Computed values

wurtzite AlN (P63mc), Mo on Al's site, net spin 3 μB at charge 0 and 4 μB at charge -1, in a metastable form at charge 0
functional: DD-r2SCAN
remark: such values missed their lab check
spectral width of the emission at T = 0 K (e⁻ capture, initial q = 0): 0.49 eV